Computed values

| Crystal | Case | Theory | Remark | Solution energy at the most stable site (relative to the free gas, negative if bound, median of 5 cells) [eV] |
|---|---|---|---|---|
| amorphous phase of Y2O3 | one N2 molecule | rev-vdW-DF2 on r2SCAN+rVV10 geometries | not checked against measurements; a learned potential made the glass; in some cells counted from a lower form of the glass | 0.34 |
| amorphous Ga2O3 | one Ne atom | r2SCAN on r2SCAN+rVV10 geometries | not checked against measurements; a learned potential made the glass | 0.26 |
| amorphous SiOₓ with x = 1.75 (modelled as Si40O70) | one NH3 molecule | rev-vdW-DF2 on r2SCAN+rVV10 geometries | not checked against measurements; the glass is a bond-switching model | -0.67 |
| amorphous phase of SnO2 | one H2O molecule | r2SCAN on r2SCAN+rVV10 geometries | not checked against measurements; a learned potential made the glass; for the intact gas, which may also react with the glass | -0.48 |